Calculated properties

Crystal, Case, Method, Remark, Thermochemical threshold energy at 0 K [eV]
gas-phase dissociative ionization e⁻ + norbornadiene → C7H7 (SMILES C1=CC2C=C[C]1C2) + H⁺ + 2 e⁻, "parent molecule: bicyclo[2.2.1]hepta-2,5-diene", CCSD(T)//ωB97X-D3(BJ), -, 18.25
CCl + F⁺ + 2e⁻ channel in the electron ionization of gas-phase CFCl, -, r2SCAN-D4//ωB97X-D3(BJ), -, 22.46
reaction CFI2(g) + e⁻ → CI2⁻(g) + F(g), -, CCSD(T)//ωB97X-D3(BJ), not checked against measurements, 1.99
the gas-phase dissociative electron attachment e⁻ + Si(NEt2)2 → Si(NEt2) + NEt2⁻, -, PBE0-D3(BJ)//ωB97X-D3(BJ), not checked against measurements, 2.72
the gas-phase dissociative electron attachment e⁻ + Ta(iPr)F4 → Ta(iPr)F3 + F⁻, -, r2SCAN-D4//ωB97X-D3(BJ), not checked against measurements, 2.85
dissociative electron attachment to gas-phase SiH(NH2) forming NH2⁻ and SiH, -, B2GP-PLYP-D3(BJ)//ωB97X-D3(BJ), not checked against measurements, 3.82
the gas-phase dissociative ionization e⁻ + GaMe2(AsH3) → GaMe2 + AsH3⁺ + 2 e⁻, -, PBE0-D3(BJ)//ωB97X-D3(BJ), not checked against measurements, 9.96
gas-phase electron-impact dissociative ionization e + HfOBr → HfBr⁺ + O + 2e, -, ωB97M-V//ωB97X-D3(BJ), not checked against measurements; spin-contaminated, 14.29
WOBr + O⁺ + 2e⁻ channel in the electron ionization of gas-phase WO2Br, -, PBE0-D3(BJ)//ωB97X-D3(BJ), not checked against measurements, 20.75
reaction WOBr2(g) + e⁻ → WBr2⁻(g) + O(g), -, r2SCAN-D4//ωB97X-D3(BJ), not checked against measurements; a ground state's spin is unsure, 5.82
the gas-phase dissociative ionization e⁻ + In(SiCl3)Cl2 → InCl2 + SiCl3⁺ + 2 e⁻, -, ωB97M-V//ωB97X-D3(BJ), not checked against measurements, 10.33
reaction CrOCl2(g) + e⁻ → CrCl2⁻(g) + O(g), -, ωB97M-V//ωB97X-D3(BJ), "not checked against measurements; unsure, as CCSD(T) disagrees", 1.84
gas-phase electron-impact dissociative ionization AlCl(NH2) + e⁻ → NH2⁺ + AlCl + 2e⁻, -, r2SCAN-D4//ωB97X-D3(BJ), not checked against measurements, 13.73
gas-phase electron-impact dissociative ionization e + SiFBr3 → SiFBr2⁺ + Br + 2e, -, PBE0-D3(BJ)//ωB97X-D3(BJ), not checked against measurements, 11.85
IrO2F + F⁺ + 2e⁻ channel in the electron ionization of gas-phase IrO2F2, -, B2GP-PLYP-D3(BJ)//ωB97X-D3(BJ), not checked against measurements; spin-contaminated, 19.02
dissociative attachment process e + C2HF → H⁻ + C2F in the gas phase, parent molecule: fluoroacetylene, ωB97M-V//ωB97X-D3(BJ), not checked against measurements, 4.89
gas-phase dissociative ionization e⁻ + RhCp(NH3) → RhCp + NH3⁺ + 2 e⁻, -, r2SCAN-D4//ωB97X-D3(BJ), not checked against measurements, 11.11
gas-phase dissociative ionization e⁻ + Ir(iPr-amd)(CO) → Ir(CO)⁺ + iPr-amd + 2 e⁻, "iPr-amd: N,N'-diisopropylacetamidinato", B2GP-PLYP-D3(BJ)//ωB97X-D3(BJ), not checked against measurements, 12.72
gas-phase ion-pair formation e⁻ + W(CO)4(CNMe) → W(CO)3(CNMe)⁻ + CO⁺ + e⁻, CNMe: methyl isocyanide, B2GP-PLYP-D3(BJ)//ωB97X-D3(BJ), not checked against measurements, 14.52
gas-phase dissociative electron attachment e⁻ + MoMeF2 → MoF2 + CH3⁻, -, CCSD(T)//ωB97X-D3(BJ), not checked against measurements, 2.55
"F⁻ formation from gaseous TaF5(PH3) by electron-induced ion-pair dissociation, leaving TaF4(PH3)⁺", -, r2SCAN-D4//ωB97X-D3(BJ), not checked against measurements, 9.48
gas-phase dissociative electron attachment e⁻ + SiH2Et → SiHEt⁻ + H, -, CCSD(T)//ωB97X-D3(BJ), not checked against measurements, 2.07
the gas-phase ion-pair formation e⁻ + Ru(acac)3 → Ru(acac)2⁺ + acac⁻ + e⁻, acac: acetylacetonato, r2SCAN-D4//ωB97X-D3(BJ), not checked against measurements; an electronic state is unsure, 6.81
reaction TiFCl3(g) + e⁻ → TiCl3⁻(g) + F(g), -, r2SCAN-D4//ωB97X-D3(BJ), not checked against measurements, 3.93